First-principles data

gaseous Rh(CO)(NH3), name: ammine(carbonyl)rhodium / binary-encounter-Bethe (BEB) theory on G0W0 levels//ωB97X-D3(BJ) (remark: not checked against measurements) / total electron-impact ionization cross section at 8 eV 0.268 Å² / total electron-impact ionization cross section at 10 eV 1.38 Å² / total electron-impact ionization cross section at 12 eV 2.59 Å² / total electron-impact ionization cross section at 15 eV 4.23 Å² / total electron-impact ionization cross section at 20 eV 6.97 Å² / total electron-impact ionization cross section at 30 eV 10.8 Å²